DFT results

| compound | symmetry | case | functional | remark | ΔE_sub [eV] |
|---|---|---|---|---|---|
| MgAgSe2O6 | C2/m | Sb dopant on a Se site, 1 in every 6 substituted | mBEEF | doubtful: it includes the strain energy of another functional's geometry | 0.2 |
| ordered Hf0.4Zr0.2Ti0.4S2 | P3m1 | Fe dopant on a Ti site (site 1 of 2), 1 in every 6 substituted | r2SCAN+rVV10 | - | 4.1 |
| YPtAg2 | I4/mmm | In dopant on an Ag site, 1 in every 18 substituted | HSE06 | - | 0.0 |
| Hf5Si3 | P6_3/mcm | Rh dopant on a Hf site (15-fold site), 1 in every 20 substituted | PET-OMat-S (machine-learned potential) | - | 0.8 |
| LaBiTe | P4/nmm | I dopant on a Te site, 1 in every 8 substituted | PET-OMAD-S (machine-learned potential) | - | -0.4 |
| MgPd2Ga | P4/mmm | Cd substituting for Ga, 1 in 8 | HSE06 | - | 0.4 |
| cubic BaMoO3 | - | Mn dopant on a Mo site, 1 in every 8 substituted | r2SCAN+rVV10 | doubtful | -0.7 |
| CsInBr3 | R-3 | Al dopant on an In site (site 1 of 2), 1 in every 6 substituted | r2SCAN | - | -0.7 |
| Mg4As3 | I-43d | Pb dopant on a Mg site, 1 in every 16 substituted | LDA | doubtful: it includes the strain energy of another functional's geometry | 1.3 |
| Cu4MnTe4 | I-42m | Re dopant on a Mn site, 1 in every 4 substituted | PET-OMat-S (machine-learned potential) | - | 2.1 |
| Sr3Au2In7 | C2/m | Sn substituting for In (7-fold site), 1 in 21 | WC | doubtful: it includes the strain energy of another functional's geometry | -0.1 |
| Li2SrSnSe4 | I-42m | Na substituting for Li, 1 in 8 | PET-OMAD-S (machine-learned potential) | - | 0.4 |